{"formula": "AgEuSeF", "sg": "P4/nmm", "xc": "PBEsol+U", "net spin moment [μ_B/atom]": 1.75}
{"formula": "NiPt2Co", "sg": "P2/m", "xc": "LAK", "net spin moment [μ_B/atom]": 0.87}
{"formula": "CuC4N2H4Cl2", "sg": "C2/m", "case": "at 3 GPa", "xc": "r²SCAN+D3(BJ)", "net spin moment [μ_B/atom]": 0.08}
{"formula": "MnNi", "sg": "Pmma", "case": "on the lattice of MnPt", "xc": "DFT-r2SCAN", "net spin moment [μ_B/atom]": 0.00}
{"formula": "vanadium monoselenide (VSe)", "sg": "P63/mmc", "case": "+2% uniaxial strain along [0001], other dimensions held", "xc": "DFT-PBEsol", "remark": "not the ground state", "net spin moment [μ_B/atom]": 1.06}
{"formula": "Ni2AuAg3", "sg": "P4/mmm", "xc": "DFT-r2SCAN", "net spin moment [μ_B/atom]": 0.12}
{"formula": "NiPt2W", "sg": "I4/mmm", "case": "on the lattice of WRu2Ni", "xc": "AM05", "net spin moment [μ_B/atom]": 0.00}
{"formula": "AlOsO4", "sg": "P21/c", "xc": "rev-vdW-DF2", "net spin moment [μ_B/atom]": 0.10}
{"formula": "Ni2Pt7", "sg": "P-31m", "xc": "DFT-HSE06", "net spin moment [μ_B/atom]": 0.52}
{"formula": "Mn2AlSi2", "sg": "P-3m1", "xc": "r²SCAN+SOC", "remark": "not the ground state", "net spin moment [μ_B/atom]": 0.92}
{"formula": "Co4Ir", "sg": "R-3m", "xc": "DFT (LDA)", "net spin moment [μ_B/atom]": 1.27}
{"formula": "Ir6CoFe2", "sg": "P-31m", "case": "+4.5% biaxial strain in the (0001) plane", "xc": "DFT (LDA)", "net spin moment [μ_B/atom]": 0.69}